Simulation summary

* RaReN3 (space group C2/c): DFT (r2SCAN) 5d-projected electron count per Re site in the occupied bands 4.4, occupied Re 5d band center relative to the valence band maximum -4.17 eV, 2p-projected electron count per N site in the occupied bands 4.2, occupied N 2p band center relative to the valence band maximum -2.40 eV
* WCr4Ru (space group F-43m): DFT (r2SCAN) 5d-projected electron count per W site in the occupied bands 4.9, normalized first moment of the occupied W 5d projected density of states about EF -2.57 eV, 3d-projected electron count per Cr site in the occupied bands 5.2, normalized first moment of the occupied Cr 3d projected density of states about EF -2.27 eV, 4d-projected electron count per Ru site in the occupied bands 7.2, normalized first moment of the occupied Ru 4d projected density of states about EF -2.78 eV
* BaCoAl4Si2 (space group P4/mmm, no. 123): DFT (r2SCAN) 3p-projected electron count per Si site in the occupied bands 3.2, normalized first moment of the occupied Si 3p projected density of states about EF -3.23 eV
* SrSnWO6 (space group P-31c): DFT (r2SCAN) 5s-projected electron count per Sn site in the occupied bands 0.6, occupied Sn 5s band center relative to the valence band maximum -5.70 eV, 5p-projected electron count per Sn site in the occupied bands 0.8, occupied Sn 5p band center relative to the valence band maximum -3.54 eV, 5d-projected electron count per W site in the occupied bands 3.0, occupied W 5d band center relative to the valence band maximum -3.81 eV
* Ta4MnCo (space group I422, no. 97): DFT (r2SCAN) 5d-projected electron count per Ta site in the occupied bands 4.0, normalized first moment of the occupied Ta 5d projected density of states about EF -2.13 eV, 3d-projected electron count per Mn site in the occupied bands 5.8, normalized first moment of the occupied Mn 3d projected density of states about EF -2.39 eV, 3d-projected electron count per Co site in the occupied bands 7.8, normalized first moment of the occupied Co 3d projected density of states about EF -2.28 eV
* Nb4InC2N (space group P-6m2): DFT (r2SCAN) 2p-projected electron count per C site in the occupied bands 3.2, normalized first moment of the occupied C 2p projected density of states about EF -5.06 eV, 2p-projected electron count per N site in the occupied bands 4.1, normalized first moment of the occupied N 2p projected density of states about EF -5.11 eV
* MgNi11 (space group C2/m): DFT (r2SCAN) 3d-projected electron count per Ni site in the occupied bands 8.8, normalized first moment of the occupied Ni 3d projected density of states about EF -2.23 eV
* La4Al5Br2 (space group Cmmm, no. 65): DFT (r2SCAN) 4p-projected electron count per Br site in the occupied bands 5.3, normalized first moment of the occupied Br 4p projected density of states about EF -5.26 eV
* La2Zn7Ga (space group P-4m2, no. 115): DFT (r2SCAN) 5d-projected electron count per La site in the occupied bands 2.8, normalized first moment of the occupied La 5d projected density of states about EF -1.85 eV, 4f-projected electron count per La site in the occupied bands 0.2, normalized first moment of the occupied La 4f projected density of states about EF -1.40 eV, 3d-projected electron count per Zn site in the occupied bands 10, normalized first moment of the occupied Zn 3d projected density of states about EF -7.27 eV
* C8H13ClN2O4Pd (space group P2_1/m, no. 11): r2SCAN+rVV10 2p-projected electron count per N site in the occupied bands 3.6, occupied N 2p band center relative to the valence band maximum -4.15 eV, 1s-projected electron count per H site in the occupied bands 0.6, occupied H 1s band center relative to the valence band maximum -5.14 eV, 4d-projected electron count per Pd site in the occupied bands 8.9, occupied Pd 4d band center relative to the valence band maximum -1.01 eV
* BaCN2 (space group P3121): DFT (r2SCAN) 5p-projected electron count per Ba site in the occupied bands 6.0, occupied Ba 5p band center relative to the valence band maximum -11.60 eV, 2p-projected electron count per C site in the occupied bands 2.0, occupied C 2p band center relative to the valence band maximum -4.39 eV, 2p-projected electron count per N site in the occupied bands 4.1, occupied N 2p band center relative to the valence band maximum -2.60 eV
* Ti3PtN (space group Imma): DFT (r2SCAN) 3d-projected electron count per Ti site in the occupied bands 2.7, normalized first moment of the occupied Ti 3d projected density of states about EF -2.49 eV, 5d-projected electron count per Pt site in the occupied bands 8.8, normalized first moment of the occupied Pt 5d projected density of states about EF -4.10 eV, 2p-projected electron count per N site in the occupied bands 4.2, normalized first moment of the occupied N 2p projected density of states about EF -5.55 eV